Simulation summary

crystal & space group & case & theory & remark & result \\
\hline
Pb2Zn2SeTe3 & P-4m2 & - & GW (G0W0 from HSE06) & - & calculated min. direct gap 1.506 eV; median photon energy hν for optical transitions 4.115 eV \\
Sc2ZnSb4 & P-4m2 & -1.6% biaxial strain in the (001) plane & vdW-DF2 & - & mean in-plane stress (negative in compression) -1.504 GPa \\
YNiCu & Pmma & - & HSE & - & calculated energy band gap 0.00 eV \\
TiCl3 & - & sheet, +1% uniaxial strain along a shortest lattice vector & r²SCAN & - & largest local magnetic moment (spin contribution) 0.883 μ_B; ΔE vs. the undeformed cell 12.96 meV atom⁻¹; uniaxial stress (tension positive) 0.817 N/m \\
orthorhombic Ni$_{2}$Cu$_{3}$ & Immm, no. 71 & (100)-plane biaxial strain: +1% & r²SCAN & - & net magnetization 0.18 μB per atom \\
tetragonal Hf$_{2}$N (dihafnium nitride) & I4$_{1}$/amd, no. 141 & uniaxially strained by +0.8% along [110] & r²SCAN & - & average volume per atom 15.5 Å³/atom \\
tetragonal Nb$_{2}$Co$_{4}$AlGa & I-4m2, no. 119 & - & OFR2 & doubtful: it includes the strain energy of another functional's geometry & ΔE relative to the P4/mmm ordered structure (100% unlike pairs) 164.0 meV atom⁻¹ \\
triclinic C$_{10}$H$_{22}$MnN$_{4}$O$_{16}$P$_{4}$ & P-1, no. 2 & - & rev-vdW-DF2+U & - & largest local magnetic moment (spin contribution) 4.666 μ_B \\